Simulation summary

Formula	Symmetry	Functional	Bulk elastic modulus [GPa]
NiPd11Zn4	P-42m	DFT-r2SCAN	169
silver copper tantalum selenide AgCu2TaSe4	Pma2	DFT-r2SCAN	31